Calculated properties

According to PBEsol, VMo2N3 (space group P-6m2) has a lattice parameter along the a axis of 2.799 Å, a c lattice constant of 16.56 Å, a mass density of 8.424 g/cm3, a mean nearest-neighbour distance of 2.111 Å, a smallest first-neighbour distance of molybdenum of 2.145 Å and a longest Mo–X distance (X = first-shell neighbor) of 2.168 Å.